First-principles data

Formula, System, Theory, Remark, Result
Mo(110) (clean surface), "surface Mo atom (bonded to 10 Mo, and to 2 Cl of the adsorbate; 0.1 Å above the adsorbate-free surface's top heavy atom) beside reacted WCl6 (split into Cl2W (on Mo) and 4 × Cl (on Mo)), coverage 0.89 per nm²", RPBE ΔSCF on r²SCAN+rVV10 geometries, "its lab check passed, but had no case like this; other products may be lower", "core-level Mo 3d5/2 binding energy (from the Fermi level, calibrated to one measured line) 227.83 eV; core-level Mo 3d5/2 binding-energy shift (relative to the substrate's own line) -0.06 eV"
sandwich of m-phase HfO2(010) between molybdenum (110) slabs (oxygen content raised by 5.6 atoms per nm²), Mo atom (bonded to 1 H at 1.85 Å and 10 Mo at 2.60 to 3.18 Å; bonded to the added H; in the electrode's outer plane) at H on O's site (1.8 Å into the monoclinic HfO2(010) from the electrode's outer plane) in a stack, LAK ΔSCF on r²SCAN geometries, atoms' shifts narrowly missed their lab check; one small model of the interface, "core-level Mo 3d5/2 binding energy (from the Fermi level, calibrated to one measured line) 227.82 eV; core-level Mo 3d binding-energy shift (relative to the mean line inside the electrode without the defect) -0.37 eV"